{"compound": "ordered Sn0.5Si0.5O2", "space_group": "C2221", "system": "(110)-oriented surface, 5.1 Å film", "method": "PW91", "remark": "doubtful: it includes the strain energy of another functional's geometry", "surface energy [J m⁻²]": 0.4}
{"compound": "Zn5S3Se2", "space_group": "R3m", "system": "(11-20) surface, 5.8 Å film", "method": "PBE+D3", "remark": "doubtful: it includes the strain energy of another functional's geometry", "surface energy [J m⁻²]": 0.7}
{"compound": "LaPd2Sb2", "space_group": "P4/nmm", "system": "(100) surface, 4.6 Å film", "method": "PET-OMAD-S (machine-learned potential)", "surface energy [J m⁻²]": 0.7}
{"compound": "Pd", "space_group": "Fm-3m", "system": "(111)-oriented surface, 6.8 Å film", "method": "MEAM (force field)", "surface energy [J m⁻²]": 1.4, "lab value": "Pd (fcc, Fm-3m): mean surface energy = 2.1 J/m²"}
{"compound": "W2MoSi6 (tungsten molybdenum silicide)", "space_group": "Fmmm", "system": "(010)-oriented surface, 15.7 Å film", "method": "r2SCAN", "remark": "doubtful: it includes the strain energy of another functional's geometry", "surface energy [J m⁻²]": 2.6}
{"compound": "ordered AlP0.2As0.6Sb0.2", "space_group": "R3m", "system": "(11-20)-oriented surface, 6.1 Å film", "method": "LDA", "remark": "doubtful: it includes the strain energy of another functional's geometry", "surface energy [J m⁻²]": 0.9}
{"compound": "β-PbLi", "space_group": "Pm-3m", "system": "(110)-oriented surface, 5.0 Å film", "method": "revPBE", "remark": "doubtful: it includes the strain energy of another functional's geometry", "surface energy [J m⁻²]": 0.4}
{"compound": "Mo", "space_group": "Im-3m", "system": "(001) surface, 6.3 Å film", "method": "optB88-vdW", "remark": "doubtful: it includes the strain energy of another functional's geometry", "surface energy [J m⁻²]": 3.3, "lab value": "Mo (Im-3m): mean surface energy = 1.96 J/m² (solid-vapor, at the melting point)"}
{"compound": "LaPd2As2 (lanthanum palladium arsenide)", "space_group": "I4/mmm", "system": "(100)-oriented surface, 6.4 Å film", "method": "PBE", "remark": "doubtful: it includes the strain energy of another functional's geometry", "surface energy [J m⁻²]": 1.0}
{"compound": "GaAlN2", "space_group": "P3m1", "system": "(11-20) surface, 9.4 Å film", "method": "PBE", "remark": "doubtful: it includes the strain energy of another functional's geometry", "surface energy [J m⁻²]": 2.0}
{"compound": "B2 AlRu", "space_group": "Pm-3m", "system": "(110) surface, 4.2 Å film", "method": "PBE", "remark": "doubtful: it includes the strain energy of another functional's geometry", "surface energy [J m⁻²]": 2.3}
{"compound": "Sc4O3Se2S", "space_group": "C2", "system": "(100)-oriented surface, 4.4 Å film", "method": "PBE", "surface energy [J m⁻²]": 0.3}
{"compound": "ordered GaP0.8Sb0.2", "space_group": "Imm2", "system": "(100)-oriented surface, 6.0 Å film", "method": "PBEsol", "remark": "doubtful: it includes the strain energy of another functional's geometry", "surface energy [J m⁻²]": 0.8}
{"compound": "Rb2PdTe2 (rubidium palladium telluride)", "space_group": "Immm", "system": "(100)-oriented surface, 7.9 Å film", "method": "SevenNet-l3i5 (machine-learned potential)", "surface energy [J m⁻²]": 0.3}
{"compound": "Ca4AsSbO", "space_group": "I4mm", "system": "(100) surface, 6.8 Å film", "method": "PBEsol", "surface energy [J m⁻²]": 1.0}
{"compound": "ordered LuAlGe0.5Si0.5", "space_group": "Imm2", "system": "(100)-oriented surface, 4.0 Å film", "method": "MACE-MPA-0 (machine-learned potential)", "surface energy [J m⁻²]": 1.0}
{"compound": "ScGa3C3 (scandium gallium carbide)", "space_group": "P-6m2", "system": "(11-20)-oriented surface, 3.4 Å film", "method": "r2SCAN", "surface energy [J m⁻²]": 0.6}
{"compound": "PtCoGeSi", "space_group": "Pmn21", "system": "(100)-oriented surface, 7.0 Å film", "method": "MACE-MPA-0 (machine-learned potential)", "surface energy [J m⁻²]": 1.6}
{"compound": "YSc2InN4 (yttrium scandium indium nitride)", "space_group": "C2/m", "system": "(010)-oriented surface, 8.2 Å film", "method": "PET-MAD-S 1.6+D3(BJ) (machine-learned potential)", "surface energy [J m⁻²]": 2.8}
{"compound": "B33 NiZr", "space_group": "Cmcm", "system": "(110)-oriented surface, 12.5 Å film", "method": "PBE", "surface energy [J m⁻²]": 1.9}
{"compound": "RuSe2 (ruthenium selenide)", "space_group": "Pnnm", "system": "(100)-oriented surface, 9.8 Å film", "method": "MACE-MPA-0 (machine-learned potential)", "surface energy [J m⁻²]": 1.4}
{"compound": "RuNi", "space_group": "C2/m", "system": "(100) surface, 12.5 Å film", "method": "PBEsol", "remark": "doubtful: it includes the strain energy of another functional's geometry", "surface energy [J m⁻²]": 2.7}
{"compound": "zinc-blende GaBi", "space_group": "F-43m", "system": "(110) surface, 4.5 Å film", "method": "r²SCAN+rVV10", "remark": "doubtful: it includes the strain energy of another functional's geometry", "surface energy [J m⁻²]": 0.4}
{"compound": "Ga2AlP2As", "space_group": "Cm", "system": "(010) surface, 7.8 Å film", "method": "LDA", "remark": "doubtful: it includes the strain energy of another functional's geometry", "surface energy [J m⁻²]": 1.0}